DFT results

Crystal; System; Method; Remark; Result
reduced-density amorphous InGaZnO₄ (ρ = 4.75 g cm⁻³); "O atom (bonded to 1 In and 2 Ga; to 1 In, 2 Ga and 1 Zn without the defect; 3.22 Å from the defect) at interstitial H (charge -1; as a hydroxyl; nearest metals In at 2.5 Å, Zn at 2.5 Å, In at 2.8 Å, Ga at 2.9 Å and In at 3.0 Å)"; r2SCAN; "such values missed their lab check; a learned potential made the glass; metals trap two of the electrons, and in HSE06 such forms are almost never as stable as charge +1"; "C_Q (e²qQ/h) of ¹⁷O -3.65 MHz; EFG tensor asymmetry 0.60"
a-InGaO (In:Ga = 1:2); "O atom (neighbours In at 2.08 Å (which has 6 O), In at 2.17 Å (6 O), In at 2.17 Å (5 O), In at 2.63 Å (5 O); 2.7 Å from the defect) at interstitial H (charge -1; as H on metal; nearest metals In at 1.8 Å, In at 2.0 Å, Ga at 2.8 Å, In at 3.0 Å and In at 3.6 Å)"; LAK on r2SCAN geometries; "such values missed their lab check; a learned potential made the glass; usually not the lowest form at this charge; includes a lasting rearrangement of the glass"; "C_Q (e²qQ/h) of ¹⁷O -2.51 MHz; EFG tensor asymmetry 0.63"
a-In–Ga–Zn–O with cation ratio In:Ga:Zn = 1:1:4; "O atom (bonded to 1 Ga and 2 Zn; to 1 In, 1 Ga and 2 Zn without the defect; 2.83 Å from the defect) at an O vacancy holding one H (charge -1; as H on metal; the missing O was bonded to 1 In and 2 Zn; nearest metals Zn at 1.9 Å, Zn at 1.9 Å, In at 2.5 Å, Zn at 3.0 Å and Ga at 3.1 Å)"; r2SCAN; "such values missed their lab check; a learned potential made the glass; metals trap two of the electrons, and in HSE06 such forms are almost never as stable as charge +1; includes a lasting rearrangement of the glass"; "C_Q (e²qQ/h) of ¹⁷O 4.04 MHz; EFG tensor asymmetry 0.89"
a-In–Ga–Zn–O with cation ratio In:Ga:Zn = 10:1:1; "O atom (bonded to 4 In; 3.35 Å from the defect) at an O vacancy holding one H (charge -1; as H on metal; the missing O was bonded to 3 In; nearest metals In at 2.1 Å, In at 2.2 Å, In at 2.3 Å, In at 2.6 Å and In at 3.6 Å)"; HSE06 on r2SCAN geometries; "such values missed their lab check; a learned potential made the glass; it may ionize in a larger cell; metals trap two of the electrons, and in HSE06 such forms are almost never as stable as charge +1"; C_Q (e²qQ/h) of ¹⁷O -1.10 MHz
amorphous In-Ga-Zn oxide (In:Ga:Zn = 4:2:3); O atom (bonded to 2 In and 2 Zn at 1.95 to 2.19 Å), defect-free, quenched sample 1; HSE06 on r2SCAN geometries; "such values missed their lab check; a learned potential made the glass"; C_Q (e²qQ/h) of ¹⁷O -2.35 MHz
a-In–Ga–Zn–O with cation ratio In:Ga:Zn = 2:1:1; O atom (bonded to 1 In, 1 Ga and 1 Zn at 1.83 to 2.07 Å), defect-free, melt-quenched sample 6; HSE06 on r2SCAN geometries; "such values missed their lab check; a learned potential made the glass"; C_Q (e²qQ/h) of ¹⁷O 4.29 MHz
amorphous In-Ga-Zn oxide (In:Ga:Zn = 1:3:6); "O atom (bonded to 1 Ga and 3 Zn; 3.10 Å from the defect) at an O vacancy (charge +2; the missing O was bonded to 1 In and 2 Zn; nearest metals In at 2.3 Å, Zn at 2.6 Å, Zn at 2.9 Å, Zn at 2.9 Å and Zn at 3.1 Å)"; HSE06 on r2SCAN geometries; "such values missed their lab check; a learned potential made the glass"; C_Q (e²qQ/h) of ¹⁷O 0.63 MHz
a-In–Ga–Zn–O with cation ratio In:Ga:Zn = 1:3:2; O atom (bonded to 2 In and 1 Ga at 1.80 to 2.09 Å), defect-free, melt-quenched sample 4; r2SCAN with semicore states; "such values missed their lab check; a learned potential made the glass"; C_Q (e²qQ/h) of ¹⁷O 4.39 MHz
a-In–Ga–Zn–O with cation ratio In:Ga:Zn = 2:3:1; "O atom (bonded to 2 In and 1 Ga; 3.77 Å from the defect) at an O vacancy holding two H (charge 0; as two H on metals; the missing O was bonded to 2 In, 1 Ga and 1 Zn; nearest metals In at 1.8 Å, Ga at 2.1 Å, Zn at 2.4 Å, In at 2.4 Å and In at 3.4 Å)"; HSE06 on r2SCAN geometries; "such values missed their lab check; a learned potential made the glass"; C_Q (e²qQ/h) of ¹⁷O 5.63 MHz
a-In–Ga–Zn–O with cation ratio In:Ga:Zn = 5:1:6; O atom (bonded to 1 Ga and 2 Zn at 1.82 to 1.95 Å), defect-free, melt-quenched sample 2; r2SCAN with semicore states; "such values missed their lab check; a learned potential made the glass"; C_Q (e²qQ/h) of ¹⁷O 4.00 MHz
amorphous In-Zn oxide (In:Zn = 1:2); "O atom (bonded to 4 Zn; 3.54 Å from the defect) at an O vacancy holding one H (charge -1; as H on metal; the missing O was bonded to 2 In and 2 Zn; nearest metals Zn at 1.9 Å, Zn at 2.0 Å, In at 2.2 Å, In at 2.4 Å and Zn at 3.3 Å)"; LAK on r2SCAN geometries; "such values missed their lab check; a learned potential made the glass; it may ionize in a larger cell; metals trap two of the electrons, and in HSE06 such forms are almost never as stable as charge +1"; C_Q (e²qQ/h) of ¹⁷O 1.54 MHz